DFT results

The band of the Si-O stretch of OH bonded to Si (mixed with the wag of CH2 bonded to C and Ru; motion of the slab's own bonds; the higher in wavenumber of 2 such; one mode per cell) at the reacting site after the step O-H* + Ru(EtCp)(dmpd) → O-Ru(dmpd)* + EtCpH (dmpd = 2,4-dimethylpentadienyl) on hydroxylated α-cristobalite SiO₂(101) (single silanols, 4.9 OH/nm²) (1.6 nm² supercell) was studied in rev-vdW-DF2 (remark: not checked against measurements; the product may have lower forms), where its IIR per cell (E ⊥ surface) equals 1.5 km/mol. Within rev-vdW-DF2, the band of the rock of CH2 bonded to C and N (mixed with the rock of CH3 bonded to C; the lower in wavenumber of 2 such; 3 modes per cell) at the reacting site after the step O-H* + Hf(NEtMe)4 → O-Hf(NEtMe)3* + HNEtMe on OH/H-terminated Si(100)-(2×1) (one of each per dimer, all OH on the same side of the dimer row) (1.2 nm² supercell) (remark: not checked against measurements; the product may have lower forms) is found to have an IIR per cell (E ⊥ surface) of 2.6 km/mol.